First-principles data

Compound  Space group  Case  Theory  CBM depth below vacuum [eV]
CuTaS$_3$  Pnma  (001)-oriented surface, 17.5 Å slab  AM05  5.12
Sc$_2$InN$_3$  I4/mmm  (110)-oriented surface, 6.7 Å slab  vdW-DF-cx  2.79